Simulation summary

At the HSE06 level, double perovskite InNaRb₂F₆ shows a computed electronic band gap of 7.7 eV.
At the HSE06 level, Mo7Au (P4/mmm) shows a computed electronic band gap of 0.0 eV.
At the HSE06 level, tetragonal ordered In₀.₅Al₀.₅P₀.₇₅As₀.₂₅ (P4̄m2, #115) (+1.5% uniaxial strain parallel to [110]) shows a computed electronic band gap of 1.8 eV.
At the PBEsol level, tetragonal LiAu₃Y₄ (P4/mmm, #123) (biaxially strained by +2.4% in the (001) plane, cell otherwise fixed) shows a computed electronic band gap of 0.0 eV.
At the mBJ level, tetragonal AlBAs₂ (P4̄m2, #115) (-1% equibiaxial strain in (100)) shows a computed electronic band gap of 1.0 eV.
At the HSE06 level, tetragonal TiPS (P4/nmm, #129) (with the lattice vectors of ZrPS) shows a computed electronic band gap of 0.0 eV.
According to r2SCANh, trigonal Mg₄Hg₂SeTe₅ (P3m1, #156) (uniaxial ε_[112̄0] = +1.6%, ε⊥ = 0) has a computed electronic band gap of 0.7 eV.
According to HSE06, orthorhombic Ga₂ZnO₄ (Imma, #74) has a computed electronic band gap of 3.4 eV.